First-principles data

crystalline SiGe (F-43m) containing 6.25 S_Si impurities per hundred Si sites (1.5×10²¹ cm⁻³), ordered alloy, periodic array of neutral dopants, at the undoped r2SCAN lattice, site symmetry -43m, no spin-orbit coupling by DFT (r2SCAN) (remark: not checked against measurements; another form is close in energy, and other methods may prefer it; its carriers are neither clearly free nor bound; the conduction band edge is ill-defined) -> ΔE_C on doping, lowest sublevel of the split edge -0.335 eV, unfolding weight of the lowest-energy CBM sublevel 56 %, shift of the second-lowest split CBM level upon doping 0.194 eV, spectral weight of the second-lowest level of the split conduction band edge 37 %
amorphous In-Zn oxide (In:Zn = 5:1), Zn atom (bonded to 4 O; 2.98 Å from the defect) at interstitial H (charge -1; as H on metal; nearest metals In at 1.9 Å, In at 2.0 Å, In at 2.8 Å, Zn at 3.0 Å and In at 3.2 Å) by DFT (r2SCAN) (remark: not checked against measurements; a learned potential made the glass; usually not the lowest form at this charge; includes a lasting rearrangement of the glass; without the cell's charged background, about 0.2 eV higher per unit of positive charge; with the core hole its sign may differ) -> ΔE_B(Zn 1s, initial state) with respect to the pristine-film Zn average -0.20 eV, initial-state ΔBE(Zn 1s) vs. the same atom without the defect -0.04 eV